When LaZnBiO [P4/nmm] is calculated with r²SCAN shifted to the HSE06 gap, the refractive index at long wavelengths is 3.44, the electronic permittivity is 11.9, the refractive index at 589 nm is 4.37, the birefringence at long wavelengths is 0.205, the birefringence at 589 nm is 0.626 and the onset of direct absorption at 1 per μm is 1.86 eV.